Relaxed structures from a DFT study of these cases:
- interstitial F in VSi2 (P6222)
- a neutral Si vacancy in VSi2 (P6222)
- F trapped at a vacancy of Si in VSi2 (P6222)
- a neutral V vacancy in VSi2 (P6222)
- F trapped at a vacancy of V in VSi2 (P6222)
- F migration by the interstitial mechanism in VSi2 (P6222)

They can include metastable forms, forms that only their symmetry keeps from distorting, and reference structures, such as a clean host or a free molecule. Many lattices were held, and may come from another functional. Learned potentials proposed many of the starting structures, and made any amorphous part.

A supercell (1 F, 108 Si and 53 V atoms), relaxed in r2SCAN:
162
Lattice="0 0 12.6569 13.5951 0 0 -6.7976 11.7737 0" pbc="T T T"
Si -3.465 11.13 0.918
V 3.4 1.998 1
Si 5.694 3.287 1.049
Si 3.369 4.574 1.05
Si 1.105 8.488 1.042
V 3.398 9.813 1.049
V 7.932 9.794 1.025
Si 1.217 0.628 1.097
Si 5.571 0.602 1.07
Si 10.171 0.634 1.054
V -1.107 1.958 1.064
V 7.931 1.958 1.054
Si 1.174 3.28 1.055
Si 10.235 3.281 1.059
Si -1.155 4.565 1.054
Si 7.909 4.56 1.055
V 1.129 5.897 1.052
V 5.669 5.888 1.053
V 10.2 5.879 1.055
Si -1.115 7.215 1.056
Si 3.427 7.217 1.051
Si 7.963 7.21 1.052
Si -3.436 8.522 1.06
Si 5.642 8.489 1.052
V -1.164 9.818 1.065
Si 1.153 11.137 1.054
Si 5.712 11.135 1.05
Si 4.628 1.514 3.101
Si 6.838 10.492 3.143
F -3.482 11.478 3.076
V 6.789 0.01 3.162
Si 0.034 1.266 3.18
Si 9.069 1.276 3.164
Si 2.283 2.632 3.152
Si 11.348 2.635 3.169
Si 6.835 2.684 3.164
V 0.004 3.923 3.157
V 9.07 3.922 3.165
V 4.542 3.997 3.162
Si -2.261 5.189 3.166
Si 2.264 5.19 3.161
Si 6.803 5.214 3.163
Si 0 6.564 3.162
Si 4.535 6.583 3.161
Si 9.063 6.56 3.166
V -2.279 7.837 3.169
V 2.268 7.849 3.162
V 6.793 7.835 3.168
Si -4.574 9.053 3.183
Si 0.045 9.093 3.157
Si 4.547 9.139 3.155
Si -2.135 10.347 3.221
Si 2.269 10.501 3.16
V 4.553 11.772 3.162
Si -5.569 11.13 5.225
Si 7.956 0.635 5.27
Si 12.511 0.633 5.275
Si 3.337 0.684 5.342
V 1.142 1.975 5.288
V 5.637 1.954 5.252
V 10.198 1.958 5.275
Si -1.15 3.282 5.272
Si 3.365 3.293 5.264
Si 7.906 3.285 5.283
Si 1.159 4.564 5.273
Si 5.695 4.566 5.276
Si 10.229 4.554 5.277
V -1.129 5.882 5.272
V 3.399 5.897 5.272
V 7.929 5.871 5.281
Si -3.428 7.193 5.282
Si 1.11 7.21 5.27
Si 5.639 7.207 5.276
Si -1.1 8.477 5.282
Si 3.435 8.493 5.267
Si 7.955 8.48 5.291
V 1.136 9.814 5.273
V 5.688 9.812 5.26
Si 3.376 11.136 5.271
Si -1.203 11.158 5.268
V -3.39 9.747 5.358
Si 1.101 0.627 7.374
Si 5.631 0.643 7.381
Si 10.17 0.635 7.381
V -1.131 1.958 7.383
V 3.401 1.977 7.414
V 7.928 1.957 7.381
Si 1.166 3.287 7.39
Si 5.686 3.28 7.382
Si 10.226 3.278 7.384
Si -1.161 4.559 7.385
Si 3.372 4.571 7.381
Si 7.9 4.555 7.39
V 1.132 5.892 7.381
V 5.664 5.885 7.384
V 10.195 5.871 7.391
Si -1.105 7.202 7.387
Si 3.427 7.215 7.38
Si 7.954 7.196 7.389
Si -3.431 8.465 7.398
Si 1.103 8.488 7.378
Si 5.64 8.49 7.38
V -1.14 9.812 7.372
V 3.401 9.812 7.379
V 7.928 9.809 7.389
Si -3.375 11.135 7.403
Si 1.161 11.136 7.379
Si 5.701 11.131 7.379
V 6.8 0.001 9.49
Si 0.003 1.273 9.487
Si 4.543 1.279 9.487
Si 9.064 1.274 9.493
Si 6.799 2.645 9.494
Si 11.332 2.644 9.495
Si 2.262 2.653 9.496
V -0.001 3.924 9.492
V 4.533 3.928 9.494
V 9.064 3.92 9.494
Si -2.263 5.193 9.496
Si 2.264 5.202 9.491
Si 6.796 5.197 9.494
Si -0.002 6.573 9.491
Si 4.532 6.576 9.49
Si 9.064 6.567 9.498
V -2.265 7.844 9.491
V 6.794 7.845 9.492
V 2.265 7.852 9.489
Si -4.54 9.118 9.479
Si 0.001 9.127 9.489
Si 4.533 9.127 9.488
Si -2.259 10.5 9.481
Si 2.266 10.498 9.489
Si 6.797 10.497 9.492
V -4.536 11.772 9.483
V 4.532 11.773 9.49
V -3.4 9.796 11.542
Si 7.956 0.636 11.603
Si 12.497 0.64 11.601
Si 3.421 0.656 11.552
V 1.13 1.964 11.593
V 5.663 1.955 11.608
V 10.2 1.96 11.605
Si -1.155 3.281 11.604
Si 3.368 3.301 11.593
Si 7.904 3.281 11.604
Si 1.157 4.568 11.603
Si 5.693 4.565 11.599
Si 10.225 4.557 11.604
V -1.134 5.887 11.602
V 3.399 5.895 11.596
V 7.931 5.879 11.603
Si -3.426 7.206 11.606
Si 1.103 7.213 11.596
Si 5.638 7.209 11.599
Si -1.108 8.491 11.6
Si 3.427 8.491 11.599
Si 7.963 8.484 11.588
V 1.132 9.813 11.598
V 5.667 9.812 11.597
Si -5.694 11.144 11.596
Si -1.166 11.127 11.597
Si 3.372 11.136 11.6
